DFT-r2SCAN predicts that Sr3Fe2SnO9 (P-3m1) has a net spin moment of 0.53 μB per atom.
M06 predicts that triclinic CaGe2O5 has a computed min. direct gap of 5.332 eV.
TPSS predicts that In3BN3P (Cm) has a D(E) averaged from about 0.2 eV below to about 0.2 eV above E_F of 0.060 states/eV per atom.
PET-OMAD-S+D3(BJ) (machine-learned potential) predicts that Sn3SiS4Se4 (P2/m) ((100) biaxial strain, ε = -0.75%) (remark: doubtful: it relaxed to a cell whose proportions differ from the given one's by over 8%) has an average volume per atom of 21.3 Å3/atom.
DFT-r2SCAN predicts that RuMo3 (P21/m) (under 3 GPa pressure) has an average volume per atom of 15.2 Å3/atom.
DFT (LDA) predicts that Rb2Na2AuBr2Cl (P2/m) has a ΔE_f of -1.43 eV/atom.
DFT-PBEsol gives Y2HfO5 (Cmcm) (+1.2% biaxial strain in the (001) plane) an average volume per atom of 15.5 Å3/atom.
DFT-r2SCAN predicts that TaW2Al5 (P4/mmm) has a reflectivity R(λ = 589 nm) of 54.66 %, a refractive index at 589 nm of 4.236, an imaginary refractive index (589 nm) of 3.155, a refractive index at 193 nm of 2.147 and an imaginary refractive index (193 nm) of 2.355.
DFT-r2SCAN gives Zr2CoSi2 (Immm) a ΔE_f of -0.87 eV/atom.
DFT-r2SCAN predicts that Zr2CoNiSi2 (C2/m) (+0.75% [100] uniaxial strain) has a D(E) averaged from about 0.2 eV below to about 0.2 eV above E_F of 0.543 states/eV per atom, an elastic strain energy of 0.764 meV atom⁻¹ and an applied uniaxial stress (σ > 0 for tension) of 2.122 GPa.
DFT-HSE06 predicts that Sr2ScRuO6 (P-1) (on the lattice of Sr2LaRuO6) has a computed band gap E_g of 2.07 eV.
DFT-PBEsol predicts that NiPtPdCu (F-43m) (remark: without LO-TO splitting) has a maximum zone-center phonon frequency (no LO-TO splitting) of 223 cm⁻¹.
MACE-MPA-0 (machine-learned potential) gives Cd2Ru3O8 (C2/m) a Hill-averaged shear modulus G_H of 28.91 GPa, a polycrystalline Young's modulus (Hill) of 79.91 GPa, a ν (Hill average) of 0.382, an isotropic aggregate V_P of 4.780 km/s, a polycrystalline shear wave velocity of 2.088 km/s and a Debye temperature (elastic) of 301.4 K.
DFT-PBEsol predicts that Hg2Ga2S3Te (Pm) has a ΔE_f of -0.27 eV/atom.
DFT-HSE06 predicts that AuAg (Pm-3m) (remark: doubtful: it includes the strain energy of another functional's geometry) has a structural energy difference relative to the P21/m form of 39.59 meV atom⁻¹.
DFT-r2SCAN gives Ta5Cu (P4/mmm) a computed band gap E_g of 0.00 eV.
DFT-PBEsol gives MgSc2Co (P4/mmm) a lowest zone-centre optic mode frequency (negative when imaginary) of 130.6 cm⁻¹.
DFT-PBEsol gives MgCd3SSe3 (P3m1) ((0001) biaxial strain, ε = -3%) an electron effective mass of 0.11 m0.
DFT-PBEsol gives CsInAs (C2/m) a ΔE_f of -0.43 eV/atom.
SevenNet-0 (machine-learned potential) predicts that Zr2CoSi3 (P63/mmc) has a ΔE_f of -0.74 eV/atom.
r²SCAN+D3(BJ) gives orthorhombic SiSe2 ((001) biaxial strain, ε = -3%) a lowest zone-centre optic mode frequency (negative when imaginary) of 64.01 cm⁻¹.
DFT (LDA) gives Cs2YScS4 (P-3m1) (remark: doubtful: it includes the strain energy of another functional's geometry) a ΔE_f of -1.94 eV/atom.
DFT-PBEsol gives Co5Cu (P-6m2) a crystal density of 9.424 g/cm3, a ⟨d_NN⟩ of 2.421 Å, a unit-cell parameter a of 2.461 Å, a c-axis length of 12.04 Å and an average of the 12 shortest interatomic distances from the Co site of 2.453 Å.
PET-MAD-S 1.6 (machine-learned potential) gives ZrNbO4 (R-3m) (uniaxial [0001] strain of +2%, laterally clamped) an elastic strain energy of 4.886 meV atom⁻¹ and an applied uniaxial stress (σ > 0 for tension) of 7.143 GPa.